Simulation summary

cubic copper (Cu) in Fm-3m, pair of substitutional Ti and S atoms on the Cu sublattice, 108-site supercell; RPBE on rescaled r2SCAN geometries (remark: not checked against measurements; only an order of magnitude, with no vibrational entropy); log₁₀ Keq for the pairing reaction X + Y ⇌ XY at 100 °C (dilute limit, concentrations normalized per host atom) 6.0; log₁₀ Keq for the pairing reaction X + Y ⇌ XY at 400 °C (dilute limit, concentrations normalized per host atom) 3.8
cubic aluminum (Al) in Fm-3m, complex of two titanium atoms replacing two aluminum atoms, 108-site supercell; PBEsol on rescaled r2SCAN geometries (remark: not checked against measurements; takes r2SCAN's k-mesh correction, which is too large for this functional; only an order of magnitude, with no vibrational entropy); log₁₀ Keq for the pairing reaction X + Y ⇌ XY at 100 °C (dilute limit, concentrations normalized per host atom) 2.2; log₁₀ Keq for the pairing reaction X + Y ⇌ XY at 400 °C (dilute limit, concentrations normalized per host atom) 1.6